Calculations on an intact H$_2$ molecule in the interstitial space of amorphous In–Ga–Zn oxide (In/Ga/Zn = 1/3/6) (average over sites adjacent to voids) with HSE06 (relaxed in HSE06) + transition-state theory with r²SCAN prefactors (remark: a learned potential made the glass; not checked against measurements) yield a log10 rate of the lowest-barrier H$_2$ diffusion hop, in s⁻¹, charge state 0, T = 100 °C of -1.3, a log10 rate of the lowest-barrier H$_2$ diffusion hop, in s⁻¹, charge state 0, T = 250 °C of 2.5 and a log10 rate of the lowest-barrier H$_2$ diffusion hop, in s⁻¹, charge state 0, T = 400 °C of 4.7.
With DD-PBE0 + transition-state theory with r²SCAN prefactors, we obtain for V_OH defect (one H inside an O vacancy) in a-In-Ga-Zn-O with In:Ga:Zn = 3:1:1 (site average) (remark: a learned potential made the glass; not checked against measurements; in r2SCAN it would probably ionise first at some sites) a log10 of the hop rate (s⁻¹) for the lowest-barrier H jump between metal atoms, charge state +1, 100 °C of -5.5, a log10 of the hop rate (s⁻¹) for the lowest-barrier H jump between metal atoms, charge state +1, 250 °C of -0.2 and a log10 of the hop rate (s⁻¹) for the lowest-barrier H jump between metal atoms, charge state +1, 400 °C of 2.8.